Computed values

Indium substituting for germanium (In_Ge) in tetragonal hafnium germanide (Hf₃Ge₂) (#127) (site fraction 1/12) was studied in HSE06 hybrid DFT, where its electronic DOS in a window of about ±0.4 eV centered on the Fermi energy equals 0.518 states/eV per atom.

A neutral oxygen interstitial defect (Oᵢ) in tetragonal iron platinum palladium phosphide (FePt₄PdP) (#123) (calculated in a cell of 28 atoms) was studied in GAM (remark: not the ground state), where its electronic DOS in a window of about ±0.4 eV centered on the Fermi energy equals 0.622 states/eV per atom, its spin polarization around the Fermi energy equals -43.70 %, its net μ_spin per cell equals 18.02 μ_B and its largest local magnetic moment (spin contribution) equals 3.491 μ_B.